Computed values

Formula; Space group; Case; observed; Method; Remark; Result
ordered BaZr₀.₅Ti₀.₅O₃; #99; biaxially strained by -2% in the (110) plane; -; DFT (PBEsol); -; min. optical phonon freq. at Γ (imag. as negative) 74.16 cm⁻¹
Cs3Ni2O4; F222; -; -; PBE+U; -; volume per atom 19.6 Å³ per atom
Co2PtPd2Ni3; Pmm2; -; -; PET-OMat-S (machine-learned potential); -; volume per atom 12.7 Å³ per atom
matlockite-type BaFBr; #129; -; a = 4.503, c = 7.435 Å (PbFCl type), density 4.96 g/cm³ (tetragonal); DFT (PBEsol); -; "cell parameter a 4.455 Å; c 7.381 Å; crystal density 5.355 g/cm^3; mean nearest-neighbor separation 2.882 Å"
CsOs2O6; Fd-3m; +3% uniaxial strain along [001]; -; DFT (PBE); -; volume per atom 15.3 Å³ per atom
Hg₄CsAs₃; #123; -; -; r2SCAN meta-GGA; doubtful; DOS near EF (about ±0.2 eV) 0.266 states/eV per atom
zinc-blende ZnS; F-43m; +2.4% biaxial strain in the (001) plane; unstrained ZnS (zincblende, F-43m): hole mass 0.59 m_e (300 K); DFT (PBE); -; "orientationally averaged effective hole mass (harmonic average) 0.359 m₀; strain energy 5.716 meV/atom; average in-plane stress (σxx + σyy)/2 (tensile > 0) 1.952 GPa"
rock-salt ZrN; #225; biaxially strained by -3% in the (001) plane; -; PET-MAD-S 1.6 (machine-learned potential); without LO-TO splitting; ω_max(Γ) 553 cm⁻¹
GaInNAs; #160; -; -; DFT (PBEsol); -; volume per atom 18.8 Å³ per atom
SnAgSc₂N₄; #187; -; -; PET-MAD-S 1.6 (machine-learned potential); -; min. optical phonon freq. at Γ (imag. as negative) 89.32 cm⁻¹
NbLi₂SbSe₆; #148; -; -; DFT (PBE); -; volume per atom 23.7 Å³ per atom
AlBN₂; #115; biaxially strained by -2.4% in the (001) plane; -; PET-OMat-S+D3(BJ) (machine-learned potential); -; "strain energy 15.34 meV/atom; average in-plane stress (σxx + σyy)/2 (tensile > 0) -13.29 GPa"